Computed values

crystal, symmetry, system, theory, theoretical energy gap [eV]
hexagonal MgSc₂N (112̄0), P6₃/mmc, 8.0 Å thick, PBEsol, 0.0